Calculated properties

4H-SiC, pair made of substitutional As on the Si site and substitutional Cl on the C site, 4H polytype, charge +1, spin 1/2, on the hexagonal site of C and the hexagonal site of Si, about Cs symmetry, nucleus: Si with 4 C at 1.88 to 1.90 Å, 2.65 Å from the atom with the most spin, mean of 2 alike / PBEsol on HSE06 geometries / Voronoi atomic spin population ρ 0.044 electrons
monoclinic HfO2 (space group P21/c), Lu on Hf's site, charge 0, spin 1/2, about C1 symmetry, nucleus: Hf with 7 O at 2.04 to 2.20 Å, 2.11 Å from the atom with the most spin / PBEsol on HSE06 geometries (remark: a lower, rearranged state exists) / Voronoi atomic spin population ρ -0.011 electrons